Simulation summary

| compound | space group | case | method | result | observed |
|---|---|---|---|---|---|
| orthorhombic F (fluorine) | #69 | external pressure of 6 GPa | HSE06+D3 | cell length a 2.862 Å; lattice constant b 4.681 Å; c-axis length 6.766 Å; mass per unit volume 2.784 g/cm³; mean nearest-neighbour (NN) spacing 1.385 Å; shortest F nearest-neighbour distance 1.385 Å | F2 (solid) at ambient pressure: density 1.9 g/cm³ |
| monoclinic NaAgMnTe<sub>2</sub> | #8 | external pressure of 0.5 GPa | r²SCAN | cell length a 7.838 Å; lattice constant b 4.533 Å; c-axis length 7.629 Å; mass per unit volume 5.403 g/cm³; mean nearest-neighbour (NN) spacing 2.845 Å; shortest Mn nearest-neighbour distance 2.732 Å | - |